We ran transition-state theory on r²SCAN+rVV10 (no better than guessing on published processes) on the initial uptake of bis(ethylcyclopentadienyl)ruthenium after the inhibitor benzotriazole (100 Pa; a layer with a one-molecule gap in each cell wherever it stays) on uncovered Cu(111) compared with a SiOCH surrogate, methylated amorphous SiO2 carrying 2.8 Si-bound CH3 and 1.4 OH per nm² (precursor at 10 Pa) (remark: this method missed its lab check on sticking probabilities; first steps on ideal surfaces, not a film's selectivity; one patch of a glass that a learned potential made; the slab may have a lower form; this approach missed its lab check on selectivity; uptake on Cu(111) may be too high; uptake on SiOCH may be too high) and found that its log10 of the Cu(111)/SiOCH uptake rate ratio at 250 °C is -4.0 and its log10 of the Cu(111)/SiOCH uptake rate ratio at 350 °C is -4.1.